Relaxed structures from a DFT study of these cases:
- an S vacancy with added N near the interface of amorphous SiO2 on monolayer MoS2
- an S vacancy near the interface of amorphous SiO2 on monolayer MoS2

They can include metastable forms and reference structures, such as a clean host or a free molecule. Learned potentials proposed many of the starting structures, and made any amorphous part.

A periodic cell (H8Mo16NO86S31Si41, charge -4, net moment 1 μB), relaxed in r2SCAN+rVV10:
183
Lattice="12.6898 0 0 0 10.9897 0 0 0 22.2049" pbc="T T T"
S 2.211 3.031 1.21
S 0.618 0.282 1.415
S 3.791 0.286 1.413
S 5.394 3.008 1.416
S 8.558 2.957 1.394
S 11.714 3.018 1.428
S 0.619 5.773 1.427
S 3.796 5.762 1.401
S 5.355 8.531 1.363
S 11.754 8.544 1.405
S 6.964 0.247 1.454
S 10.135 0.244 1.466
S 6.997 5.766 1.477
S 10.102 5.797 1.522
S 2.201 8.512 1.476
S 8.549 8.468 1.493
Mo 0.721 2.161 2.916
Mo 3.703 2.166 2.915
Mo 2.208 4.747 2.917
Mo 6.988 2.094 2.998
Mo 10.121 2.09 2.999
Mo 8.539 4.691 3.02
Mo 5.374 4.838 2.973
Mo 11.742 4.843 2.994
Mo 0.585 7.613 3.006
Mo 3.831 7.615 2.978
Mo 6.84 7.642 3.004
Mo 10.264 7.689 3.035
Mo 5.344 10.313 2.982
Mo 8.536 10.319 3.016
Mo 11.76 10.33 3.004
Mo 2.204 10.376 2.98
N 2.212 3.028 3.943
S 6.931 0.253 4.547
S 10.153 0.255 4.537
S 0.663 0.354 4.529
S 3.765 0.35 4.518
S 5.314 3.007 4.521
S 11.799 3.001 4.523
S 0.675 5.71 4.532
S 3.756 5.716 4.51
S 6.965 5.752 4.532
S 10.133 5.775 4.537
S 2.216 8.518 4.527
S 8.529 8.466 4.545
S 8.553 2.941 4.625
S 5.323 8.534 4.597
S 11.794 8.557 4.643
H 10.857 0.896 6.446
H 10.792 6.249 6.582
H 4.844 9.03 6.568
O 11.079 1.101 7.377
O 10.925 6.45 7.544
O 4.659 9.252 7.511
H 10.249 8.159 7.585
O 10.926 3.808 7.693
O 9.786 8.984 7.808
O 0.638 2.603 7.855
Si 11.69 2.424 7.999
O 7.269 9.797 8.06
Si 10.81 5.177 8.53
Si 5.71 9.981 8.452
O 5.327 0.56 8.668
Si 8.491 8.976 8.732
O 3.153 2.101 8.84
Si 1.582 2.275 9.127
O 8.006 7.477 9.152
O 9.362 5.204 9.293
Si 4.597 1.721 9.48
O 5.573 3.003 9.522
O 6.627 5.308 9.539
O 11.486 2.198 9.642
O 12.025 5.206 9.632
O 1.02 0.869 9.786
Si 8.056 6.022 9.796
O 5.598 9.309 9.937
O 1.337 3.464 10.238
O 8.83 9.7 10.156
Si 5.579 4.384 10.338
Si 12.222 1.012 10.443
O 4.071 4.952 10.359
O 1.712 6.042 10.417
O 11.296 10.674 10.46
Si 0.6 4.866 10.564
O 3.862 7.487 10.739
Si 9.785 10.604 11.041
O 9.184 1.136 11.14
O 4.408 1.38 11.065
Si 3.182 6.084 11.072
Si 4.624 8.835 11.095
O 8.124 5.993 11.43
O 3.486 9.954 11.399
O 5.94 4.258 11.935
O 12.521 1.407 12.002
O 10.581 5.927 11.96
Si 3.792 0.368 12.146
O 9.192 3.581 12.191
O 0.203 4.93 12.167
Si 9.18 5.212 12.347
O 7.046 2.022 12.414
Si 8.673 2.051 12.368
O 5.547 8.64 12.427
O 0.795 9.988 12.535
O 9.818 10.017 12.572
O 2.435 1.025 12.725
O 3.098 5.87 12.695
O 12.579 7.536 12.736
Si 11.931 6.055 12.83
Si 0.89 0.585 12.897
Si 6.149 3.176 13.109
O 4.862 0.005 13.323
Si 0.728 8.687 13.487
Si 5.867 9.741 13.573
O 7.389 10.253 13.55
O 9.141 1.264 13.732
O 4.742 2.689 13.762
O 2.233 8.126 13.768
Si 8.944 10.627 13.803
O 8.93 5.531 13.905
Si 2.832 6.647 14.09
O 0.468 0.798 14.436
O 7.013 3.717 14.385
O 11.494 5.88 14.386
O 4.248 6.757 14.888
O 0.066 9.206 14.892
O 1.722 5.918 15.045
Si 10.001 5.965 15.034
O 5.616 9.042 14.998
O 9.443 10.026 15.2
Si 4.17 2.738 15.287
O 2.933 3.745 15.327
O 9.476 7.417 15.501
Si 0.328 10.658 15.589
O 3.678 1.284 15.778
Si 4.921 7.865 15.863
Si 6.895 3.533 15.998
Si 1.949 4.731 16.138
O 10.032 4.902 16.244
O 5.319 3.306 16.282
Si 9.336 8.827 16.286
O 1.723 10.597 16.394
O 11.853 0.178 16.542
O 7.718 2.233 16.531
O 0.641 3.864 16.599
O 3.745 8.543 16.736
O 7.496 4.808 16.8
O 6.043 7.278 16.889
Si 2.767 0.695 16.983
O 7.931 9.022 17.082
O 10.597 8.883 17.266
Si 8.989 4.859 17.488
O 2.611 5.315 17.499
O 9.725 1.034 17.728
O 1.972 1.889 17.71
Si 11.288 0.74 17.946
Si 8.507 2.057 17.953
Si 0.75 2.931 17.958
Si 6.775 8.28 17.983
O 3.698 10.894 18.022
Si 3.931 9.297 18.172
O 12.094 2.106 18.289
O 9.158 3.502 18.341
O 9.302 6.168 18.332
O 0.075 8.366 18.613
O 5.513 9.145 18.56
Si 11.266 8.973 18.744
O 7.441 1.531 19.031
Si 2.235 5.147 19.102
O 2.794 8.682 19.121
O 11.42 10.571 19.069
O 1.149 3.921 19.162
O 7.542 7.706 19.272
O 1.517 6.474 19.644
Si 1.35 8.082 19.618
Si 9.016 7.091 19.655
O 10.219 8.203 19.715
O 3.607 4.821 19.864
H 7.605 1.554 19.979
H 3.663 4.883 20.829
O 8.909 6.157 20.915
O 0.888 8.768 20.968
H 9.381 6.172 21.779
H 1.385 8.711 21.817

A periodic cell (H8Mo16NO86S31Si41, charge -4, net moment 1 μB), relaxed in r2SCAN+rVV10:
183
Lattice="12.6898 0 0 0 10.9897 0 0 0 22.2049" pbc="T T T"
S 2.291 3.691 1.14
S 0.689 0.932 1.338
S 3.867 0.938 1.347
S 5.424 9.182 1.304
S 11.826 9.197 1.329
S 7.033 0.897 1.388
S 10.202 0.895 1.395
S 8.627 3.613 1.351
S 5.467 3.666 1.359
S 11.78 3.674 1.364
S 0.686 6.415 1.376
S 3.868 6.419 1.352
S 7.065 6.423 1.437
S 8.617 9.096 1.445
S 2.273 9.156 1.403
S 10.173 6.439 1.48
Mo 0.787 2.811 2.842
Mo 2.273 0.036 2.904
Mo 7.055 2.738 2.941
Mo 10.199 2.739 2.939
Mo 3.776 2.814 2.851
Mo 2.281 5.401 2.862
Mo 5.441 5.491 2.925
Mo 11.809 5.486 2.945
Mo 0.648 8.267 2.942
Mo 3.902 8.271 2.923
Mo 5.414 10.964 2.924
Mo 8.605 10.966 2.946
Mo 11.833 10.976 2.929
Mo 8.608 5.35 2.977
Mo 6.887 8.297 2.961
Mo 10.358 8.336 2.976
N 2.281 3.675 3.872
S 7.006 0.898 4.486
S 10.22 0.898 4.456
S 0.733 1.003 4.452
S 3.829 0.998 4.453
S 11.875 3.641 4.465
S 5.382 3.652 4.463
S 0.747 6.364 4.473
S 3.821 6.37 4.461
S 7.029 6.405 4.489
S 10.205 6.42 4.498
S 8.614 9.112 4.479
S 2.28 9.175 4.459
S 8.625 3.587 4.566
S 5.379 9.199 4.558
S 11.872 9.217 4.588
H 10.897 0.914 6.388
H 9.31 8.887 6.578
H 4.576 9.113 6.56
H 10.884 6.488 6.949
O 11.183 0.947 7.331
O 9.541 8.683 7.511
O 4.447 9.107 7.535
O 10.95 3.615 7.759
O 11.224 6.299 7.84
O 0.671 2.45 7.981
O 7.095 9.508 8.002
Si 11.723 2.242 8.069
Si 5.57 9.741 8.468
Si 10.871 4.968 8.638
Si 8.382 8.733 8.602
O 5.309 0.332 8.754
O 3.16 1.885 8.938
Si 1.593 2.041 9.241
O 7.975 7.259 9.166
O 9.367 5.002 9.294
Si 4.604 1.504 9.569
O 5.588 2.776 9.6
O 6.635 5.081 9.598
O 11.474 1.935 9.686
O 1.016 0.61 9.829
O 12 4.833 9.819
Si 8.068 5.809 9.818
O 5.497 9.007 9.919
O 8.87 9.498 9.956
O 1.352 3.156 10.424
Si 5.598 4.162 10.412
O 4.09 4.732 10.438
Si 12.213 0.745 10.476
O 1.686 5.736 10.523
O 11.285 10.414 10.468
Si 0.594 4.553 10.726
O 3.754 7.262 10.819
Si 9.744 10.348 10.963
O 9.13 0.875 11.102
Si 4.553 8.596 11.124
O 4.425 1.164 11.154
Si 3.159 5.824 11.157
O 3.454 9.75 11.425
O 8.16 5.774 11.453
O 12.487 1.129 12.043
O 5.965 4.026 12.009
O 10.599 5.655 12.043
Si 3.77 0.144 12.203
O 9.174 3.318 12.187
O 0.216 4.651 12.332
Si 8.659 1.784 12.354
Si 9.181 4.95 12.373
O 5.507 8.41 12.434
O 7.033 1.765 12.454
O 9.709 9.706 12.474
O 0.789 9.729 12.592
O 2.405 0.8 12.756
O 3.102 5.61 12.779
O 12.577 7.268 12.838
Si 0.871 0.33 12.938
Si 11.927 5.789 12.945
Si 6.142 2.916 13.165
O 4.812 10.737 13.392
Si 0.728 8.437 13.556
Si 5.834 9.49 13.598
O 7.346 10.019 13.554
O 9.162 0.968 13.691
O 4.72 2.438 13.799
O 2.239 7.886 13.827
Si 8.919 10.335 13.752
O 8.904 5.235 13.935
Si 2.822 6.402 14.161
O 0.47 0.555 14.479
O 6.996 3.421 14.46
O 11.455 5.626 14.489
O 4.233 6.502 14.969
O 5.625 8.768 15.014
O 0.064 8.968 14.954
O 1.692 5.696 15.108
Si 9.942 5.675 15.09
O 9.441 9.708 15.132
Si 4.12 2.488 15.314
O 2.907 3.526 15.348
O 9.397 7.12 15.556
Si 0.283 10.431 15.639
O 3.583 1.045 15.795
Si 4.917 7.628 15.912
Si 6.845 3.243 16.07
Si 1.919 4.491 16.181
O 5.266 3.018 16.331
O 9.954 4.603 16.293
Si 9.321 8.566 16.281
O 1.635 10.387 16.516
O 11.758 10.96 16.519
O 7.662 1.949 16.622
O 0.607 3.622 16.622
O 3.747 8.348 16.76
O 7.426 4.527 16.873
O 6.038 7.058 16.946
Si 2.713 0.483 17.045
O 7.932 8.813 17.093
O 10.604 8.627 17.238
Si 8.923 4.584 17.548
O 2.578 5.057 17.55
O 9.674 0.767 17.816
O 1.953 1.694 17.783
Si 11.248 0.494 17.96
Si 8.453 1.786 18.046
Si 0.699 2.708 17.995
Si 6.779 8.084 18.012
O 3.678 10.69 18.059
Si 3.933 9.096 18.201
O 12.051 1.862 18.299
O 9.097 3.238 18.418
O 9.245 5.907 18.363
O 0.086 8.085 18.601
O 5.519 8.959 18.577
Si 11.282 8.711 18.716
O 11.449 10.305 19.047
O 7.394 1.258 19.128
O 2.804 8.46 19.145
O 1.045 3.718 19.197
Si 2.192 4.89 19.152
O 7.548 7.518 19.301
Si 1.358 7.853 19.63
O 1.548 6.25 19.701
Si 9.01 6.867 19.667
O 10.23 7.959 19.689
O 3.543 4.473 19.905
H 7.552 1.273 20.077
H 3.551 4.401 20.871
O 8.951 5.955 20.948
O 0.861 8.575 20.948
H 9.379 6.153 21.817
H 1.394 8.735 21.758

A periodic cell (H8Mo16NO86S31Si41, charge -3), relaxed in r2SCAN+rVV10:
183
Lattice="12.6898 0 0 0 10.9897 0 0 0 22.2049" pbc="T T T"
S 2.241 2.969 1.25
S 0.648 0.217 1.462
S 3.829 0.225 1.467
S 6.997 0.212 1.502
S 10.165 0.213 1.512
S 5.419 2.952 1.467
S 8.585 2.964 1.483
S 11.749 2.967 1.467
S 0.654 5.717 1.469
S 3.816 5.708 1.454
S 6.988 5.701 1.496
S 10.15 5.737 1.542
S 8.579 8.449 1.518
S 2.234 8.451 1.522
S 5.423 8.461 1.46
S 11.761 8.479 1.472
Mo 0.755 2.106 2.954
Mo 3.724 2.112 2.962
Mo 7.011 2.057 3.046
Mo 10.16 2.064 3.041
Mo 2.231 4.678 2.961
Mo 5.394 4.782 3.023
Mo 11.778 4.788 3.032
Mo 0.61 7.544 3.047
Mo 3.858 7.549 3.027
Mo 6.954 7.528 3.049
Mo 2.236 10.312 3.026
Mo 5.397 10.27 3.034
Mo 11.774 10.278 3.046
Mo 8.54 4.755 3.062
Mo 10.228 7.611 3.071
Mo 8.566 10.282 3.062
N 2.24 2.967 3.992
S 6.97 0.219 4.598
S 10.183 0.224 4.575
S 0.688 0.293 4.568
S 3.801 0.291 4.56
S 5.338 2.949 4.568
S 8.585 2.95 4.627
S 11.836 2.951 4.56
S 0.705 5.656 4.572
S 3.772 5.659 4.556
S 6.96 5.692 4.604
S 10.178 5.719 4.581
S 8.563 8.441 4.604
S 2.243 8.457 4.571
S 5.396 8.459 4.6
S 11.795 8.488 4.653
H 10.883 0.921 6.483
H 4.868 9.02 6.59
H 10.862 6.302 6.654
O 11.071 1.139 7.415
O 4.649 9.287 7.505
O 10.962 6.495 7.612
H 10.268 8.185 7.65
O 10.93 3.848 7.707
O 9.758 9.003 7.78
O 0.633 2.64 7.883
Si 11.688 2.463 8.034
O 7.256 9.81 8.049
Si 5.703 10.004 8.46
Si 10.817 5.201 8.575
O 5.317 0.58 8.672
Si 8.48 9.001 8.732
O 3.142 2.117 8.848
Si 1.577 2.299 9.154
O 8.011 7.503 9.165
O 9.36 5.23 9.31
Si 4.592 1.748 9.482
O 5.562 3.033 9.495
O 6.629 5.336 9.531
O 11.477 2.238 9.671
O 12.02 5.206 9.679
O 1.005 0.894 9.802
Si 8.053 6.048 9.814
O 5.594 9.324 9.937
O 8.82 9.737 10.147
O 1.342 3.48 10.275
Si 5.567 4.414 10.314
O 4.064 4.996 10.323
O 1.7 6.062 10.438
Si 12.21 1.04 10.464
O 11.282 10.705 10.466
Si 0.601 4.879 10.607
O 3.84 7.526 10.739
Si 9.769 10.635 11.043
O 9.168 1.165 11.143
O 4.415 1.421 11.071
Si 3.181 6.112 11.066
Si 4.613 8.867 11.097
O 8.116 6.013 11.446
O 3.485 9.998 11.389
O 5.913 4.282 11.911
O 12.508 1.431 12.023
O 10.576 5.945 11.982
Si 3.789 0.407 12.146
O 9.185 3.604 12.203
O 0.203 4.951 12.208
O 7.034 2.053 12.422
Si 8.661 2.077 12.375
Si 9.174 5.233 12.366
O 5.531 8.669 12.431
O 0.793 10.014 12.537
O 9.794 10.037 12.568
O 2.428 1.06 12.721
O 3.121 5.885 12.688
O 12.571 7.559 12.741
Si 0.888 0.609 12.905
Si 11.924 6.08 12.856
Si 6.125 3.212 13.092
O 4.85 0.036 13.327
Si 0.731 8.708 13.481
Si 5.849 9.769 13.58
O 7.374 10.274 13.571
O 9.129 1.285 13.735
O 2.238 8.145 13.744
O 4.727 2.711 13.75
Si 8.93 10.649 13.804
O 8.926 5.547 13.925
Si 2.827 6.665 14.073
O 0.479 0.814 14.449
O 6.974 3.794 14.358
O 11.482 5.922 14.413
O 4.226 6.778 14.901
O 0.081 9.216 14.895
O 1.698 5.938 15.008
O 5.582 9.073 15.004
Si 9.987 5.988 15.056
O 9.443 10.045 15.196
Si 4.155 2.768 15.274
O 2.913 3.768 15.304
O 9.44 7.435 15.524
Si 0.337 10.666 15.594
O 3.667 1.318 15.779
Si 4.893 7.893 15.867
Si 6.876 3.584 15.966
Si 1.918 4.751 16.101
O 5.304 3.34 16.267
O 10.022 4.934 16.275
Si 9.323 8.855 16.287
O 1.728 10.61 16.405
O 11.857 0.17 16.546
O 7.713 2.275 16.453
O 0.612 3.881 16.559
O 7.478 4.844 16.792
O 3.725 8.568 16.756
O 6.021 7.311 16.891
Si 2.753 0.731 16.981
O 7.914 9.072 17.08
O 10.579 8.894 17.275
Si 8.961 4.867 17.502
O 2.572 5.345 17.462
O 9.696 1.036 17.65
O 1.939 1.918 17.701
Si 11.256 0.759 17.921
Si 8.477 2.056 17.887
Si 0.709 2.959 17.925
Si 6.76 8.314 17.968
O 3.696 10.944 18.026
Si 3.918 9.344 18.175
O 12.051 2.135 18.255
O 9.101 3.491 18.33
O 9.278 6.146 18.393
O 5.515 9.211 18.549
O 0.065 8.425 18.644
Si 11.244 9.007 18.751
H 7.005 0.748 19.044
O 7.47 1.586 19.045
O 1.095 3.963 19.125
Si 2.201 5.17 19.059
O 2.789 8.743 19.146
O 11.367 10.609 19.069
O 7.525 7.745 19.258
O 1.522 6.51 19.622
Si 1.348 8.117 19.627
Si 8.988 7.126 19.667
O 10.207 8.22 19.722
O 3.573 4.809 19.81
H 3.63 4.839 20.774
O 8.812 6.288 20.993
O 0.894 8.755 21.008
H 9.397 6.227 21.772
H 1.415 8.683 21.837

A periodic cell (H8Mo16NO86S31Si41, charge -2, net moment 1 μB), relaxed in r2SCAN+rVV10:
183
Lattice="12.6898 0 0 0 10.9897 0 0 0 22.2049" pbc="T T T"
S 2.26 2.632 1.295
S 5.439 2.623 1.496
S 8.608 2.63 1.524
S 11.78 2.629 1.503
S 0.682 5.381 1.503
S 3.841 5.372 1.493
S 7.026 5.37 1.526
S 10.197 5.375 1.54
S 2.264 8.124 1.545
S 5.435 8.121 1.527
S 11.775 8.121 1.539
S 0.666 10.877 1.505
S 3.849 10.877 1.497
S 7.022 10.869 1.529
S 10.192 10.865 1.536
S 8.608 8.119 1.557
Mo 0.775 1.767 2.998
Mo 3.755 1.772 2.993
Mo 2.261 4.348 3.002
Mo 7.017 1.713 3.073
Mo 10.193 1.715 3.071
Mo 8.606 4.448 3.086
Mo 5.425 4.45 3.055
Mo 11.796 4.46 3.063
Mo 0.674 7.202 3.08
Mo 3.846 7.198 3.069
Mo 7.007 7.193 3.087
Mo 10.207 7.204 3.1
Mo 2.259 9.979 3.063
Mo 5.425 9.963 3.071
Mo 8.597 9.96 3.092
Mo 11.787 9.959 3.083
N 2.265 2.63 4.029
S 5.364 2.618 4.599
S 8.606 2.621 4.638
S 11.859 2.624 4.589
S 0.723 5.324 4.613
S 3.806 5.318 4.597
S 7.002 5.354 4.632
S 10.208 5.359 4.631
S 2.267 8.134 4.619
S 5.416 8.122 4.623
S 8.596 8.114 4.64
S 11.8 8.123 4.65
S 0.706 10.945 4.61
S 7 10.881 4.632
S 10.202 10.877 4.624
S 3.819 10.951 4.594
H 10.979 1.045 6.484
H 4.897 8.957 6.647
H 11.503 6.589 6.839
O 11.046 1.27 7.42
O 4.621 9.41 7.458
H 10.233 8.261 7.629
O 10.982 3.987 7.676
O 11.053 6.658 7.693
O 9.699 9.073 7.679
O 0.643 2.744 7.877
Si 11.7 2.586 8.042
O 7.223 9.886 7.986
Si 5.684 10.098 8.437
O 5.3 0.673 8.636
Si 10.868 5.315 8.59
Si 8.456 9.098 8.684
O 3.141 2.204 8.817
O 8 7.609 9.148
Si 1.584 2.387 9.154
O 9.396 5.377 9.264
O 5.564 3.133 9.444
Si 4.592 1.849 9.456
O 6.67 5.413 9.491
O 11.473 2.353 9.664
O 12.044 5.247 9.71
O 0.99 0.981 9.774
Si 8.074 6.154 9.796
O 5.596 9.419 9.909
O 8.812 9.866 10.068
O 1.367 3.549 10.292
Si 5.587 4.511 10.272
O 4.094 5.117 10.267
Si 12.199 1.139 10.447
O 1.714 6.136 10.43
O 11.266 10.81 10.427
Si 0.63 4.948 10.64
O 3.828 7.642 10.698
O 4.419 1.537 11.043
Si 3.204 6.214 11.035
Si 9.75 10.744 10.997
O 9.154 1.274 11.104
Si 4.605 8.976 11.075
O 3.485 10.118 11.343
O 8.145 6.11 11.424
O 5.925 4.382 11.866
O 12.496 1.529 12.001
O 10.601 6.019 11.98
Si 3.784 0.521 12.115
O 9.187 3.699 12.18
O 0.232 5.036 12.235
O 7.032 2.156 12.405
Si 8.657 2.175 12.351
Si 9.19 5.324 12.358
O 5.514 8.778 12.412
O 0.788 10.114 12.501
O 9.757 10.125 12.51
O 2.419 1.17 12.679
O 3.167 5.984 12.655
O 12.578 7.647 12.727
Si 0.883 0.708 12.876
Si 11.939 6.168 12.868
Si 6.125 3.323 13.06
O 4.84 0.151 13.296
Si 0.743 8.806 13.444
Si 5.828 9.88 13.563
O 7.357 10.37 13.56
O 9.13 1.373 13.7
O 4.722 2.828 13.709
O 2.259 8.253 13.681
Si 8.919 10.738 13.765
O 8.937 5.633 13.917
Si 2.839 6.773 14.029
O 6.961 3.923 14.326
O 0.476 0.912 14.418
O 11.483 6.022 14.423
O 1.684 6.053 14.937
O 4.215 6.884 14.891
O 0.107 9.306 14.866
O 5.533 9.198 14.987
Si 9.985 6.083 15.059
O 9.46 10.128 15.142
Si 4.137 2.898 15.225
O 2.864 3.857 15.224
O 9.423 7.524 15.523
Si 0.361 10.757 15.558
O 3.693 1.442 15.755
Si 6.837 3.733 15.934
Si 4.866 8.01 15.855
Si 1.891 4.859 16.022
O 5.257 3.527 16.221
O 10.01 5.039 16.291
Si 9.311 8.963 16.251
O 1.764 10.714 16.346
O 7.626 2.401 16.438
O 11.897 0.248 16.533
O 0.582 4.006 16.5
O 7.459 4.978 16.77
O 3.693 8.67 16.753
Si 2.759 0.851 16.937
O 6.008 7.446 16.869
O 7.901 9.201 17.032
O 10.566 9.005 17.244
O 2.566 5.448 17.379
O 9.709 1.186 17.488
Si 8.931 4.964 17.501
O 1.918 2.034 17.635
Si 8.457 2.129 17.818
Si 11.243 0.889 17.854
Si 0.692 3.078 17.859
Si 6.741 8.47 17.931
O 3.68 0.082 18.007
O 12.034 2.262 18.205
Si 3.897 9.471 18.157
O 9.021 3.576 18.32
O 9.255 6.204 18.448
O 5.483 9.325 18.538
O 0.038 8.605 18.663
Si 11.204 9.161 18.723
O 7.587 1.363 18.934
Si 2.187 5.291 18.969
O 11.291 10.765 19.035
O 1.09 4.079 19.062
O 2.762 8.896 19.147
O 7.511 7.891 19.218
H 6.876 1.794 19.41
O 1.507 6.632 19.53
Si 8.96 7.268 19.636
Si 1.331 8.238 19.598
O 3.56 4.941 19.739
O 10.172 8.368 19.693
H 3.593 4.993 20.701
O 8.851 6.457 21.004
O 0.905 8.78 21.04
H 8.818 6.931 21.849
H 1.456 8.619 21.824

A periodic cell (H8Mo16NO86S31Si41, charge -2, net moment 1 μB), relaxed in r2SCAN+rVV10:
183
Lattice="12.6898 0 0 0 10.9897 0 0 0 22.2049" pbc="T T T"
S 2.272 2.659 1.318
S 5.449 2.65 1.519
S 8.619 2.657 1.546
S 11.791 2.655 1.525
S 0.693 5.407 1.525
S 3.852 5.398 1.516
S 7.036 5.396 1.547
S 5.446 8.148 1.548
S 0.677 10.905 1.527
S 3.86 10.905 1.519
S 10.208 5.401 1.562
S 8.619 8.145 1.577
S 11.786 8.149 1.56
S 2.274 8.152 1.564
S 7.032 10.897 1.551
S 10.202 10.893 1.557
Mo 0.785 1.794 3.021
Mo 3.766 1.799 3.016
Mo 2.271 4.375 3.025
Mo 7.027 1.74 3.095
Mo 10.204 1.743 3.093
Mo 5.435 4.477 3.078
Mo 8.616 4.474 3.108
Mo 11.807 4.487 3.085
Mo 0.685 7.229 3.1
Mo 3.856 7.224 3.089
Mo 7.018 7.219 3.107
Mo 10.218 7.231 3.12
Mo 2.27 10.006 3.084
Mo 5.436 9.99 3.092
Mo 8.607 9.987 3.113
Mo 11.798 9.986 3.104
N 2.276 2.657 4.052
S 5.375 2.645 4.623
S 11.869 2.651 4.612
S 3.816 5.346 4.619
S 0.733 5.352 4.635
S 5.426 8.148 4.642
S 2.278 8.161 4.639
S 10.212 10.903 4.644
S 0.717 10.971 4.631
S 3.83 10.977 4.617
S 8.617 2.648 4.66
S 7.013 5.382 4.654
S 10.219 5.387 4.652
S 8.607 8.141 4.659
S 11.811 8.15 4.67
S 7.01 10.908 4.653
H 10.963 1.038 6.508
H 4.886 8.953 6.659
H 11.489 6.583 6.847
O 11.038 1.268 7.442
O 4.615 9.39 7.481
H 10.229 8.259 7.638
O 10.973 3.986 7.692
O 11.048 6.657 7.705
O 9.695 9.07 7.69
O 0.635 2.745 7.892
O 7.218 9.885 7.994
Si 11.692 2.587 8.059
Si 5.679 10.097 8.444
O 5.292 0.673 8.63
Si 10.86 5.316 8.603
Si 8.451 9.097 8.692
O 3.134 2.205 8.829
Si 1.577 2.39 9.168
O 7.991 7.609 9.161
O 9.387 5.378 9.278
O 5.557 3.13 9.448
Si 4.588 1.845 9.458
O 6.661 5.414 9.501
O 11.469 2.358 9.683
O 12.035 5.25 9.725
O 0.986 0.985 9.792
Si 8.064 6.154 9.808
O 5.596 9.433 9.925
O 8.809 9.864 10.076
O 1.361 3.554 10.305
Si 5.576 4.509 10.276
O 4.082 5.112 10.27
O 1.706 6.141 10.442
O 11.262 10.813 10.438
Si 12.194 1.142 10.463
Si 0.622 4.952 10.652
O 3.832 7.637 10.693
O 4.423 1.523 11.044
Si 3.199 6.215 11.038
Si 9.746 10.743 11.004
O 9.145 1.272 11.112
Si 4.602 8.972 11.08
O 8.134 6.108 11.436
O 3.477 10.108 11.355
O 5.909 4.376 11.87
O 12.491 1.528 12.02
O 10.591 6.021 11.996
Si 3.782 0.515 12.118
O 9.179 3.698 12.188
O 0.225 5.041 12.248
O 7.024 2.154 12.415
Si 8.649 2.174 12.358
Si 9.18 5.322 12.369
O 5.508 8.769 12.419
O 0.781 10.114 12.516
O 9.755 10.123 12.517
O 2.418 1.17 12.678
O 3.166 5.993 12.66
O 12.566 7.65 12.747
Si 0.885 0.708 12.888
Si 11.929 6.169 12.884
Si 6.109 3.319 13.064
O 4.836 0.142 13.303
Si 0.734 8.808 13.46
Si 5.827 9.873 13.565
O 7.354 10.367 13.56
O 9.125 1.371 13.706
O 4.707 2.816 13.711
O 2.251 8.256 13.697
Si 8.915 10.737 13.768
O 8.927 5.625 13.929
Si 2.831 6.775 14.036
O 6.938 3.929 14.329
O 0.498 0.913 14.436
O 11.472 6.019 14.438
O 1.674 6.051 14.938
O 4.206 6.886 14.902
O 0.098 9.313 14.882
O 5.543 9.192 14.993
Si 9.972 6.077 15.072
O 9.453 10.126 15.148
Si 4.122 2.883 15.228
O 2.868 3.868 15.233
O 9.408 7.52 15.531
Si 0.34 10.765 15.576
O 3.644 1.433 15.747
Si 6.829 3.711 15.934
Si 4.864 8.011 15.859
Si 1.881 4.859 16.026
O 5.254 3.478 16.229
O 9.996 5.04 16.308
Si 9.315 8.96 16.256
O 7.645 2.38 16.402
O 1.719 10.717 16.409
O 11.848 0.269 16.512
O 0.573 4 16.496
O 7.444 4.952 16.782
O 3.699 8.685 16.756
O 6.002 7.444 16.882
Si 2.733 0.86 16.956
O 7.906 9.206 17.046
O 10.578 8.995 17.24
O 2.543 5.457 17.385
Si 8.915 4.946 17.516
O 9.67 1.153 17.551
O 1.909 2.05 17.662
Si 8.42 2.126 17.82
Si 11.222 0.885 17.86
Si 0.67 3.085 17.864
Si 6.744 8.465 17.934
O 3.686 0.1 18.008
O 12.014 2.262 18.2
Si 3.901 9.488 18.157
O 9.023 3.553 18.321
O 9.228 6.186 18.468
O 5.503 9.366 18.52
O 0.049 8.586 18.669
Si 11.216 9.147 18.721
H 6.758 0.903 18.767
O 7.433 1.558 18.956
Si 2.176 5.287 18.976
O 11.313 10.751 19.03
O 1.051 4.099 19.063
O 7.505 7.897 19.228
O 2.775 8.905 19.151
O 1.534 6.638 19.558
Si 8.954 7.264 19.648
Si 1.345 8.242 19.609
O 3.548 4.899 19.722
O 10.172 8.359 19.683
H 3.596 4.903 20.684
O 8.847 6.478 21.027
O 0.918 8.8 21.044
H 1.462 8.643 21.834
H 8.823 6.962 21.867
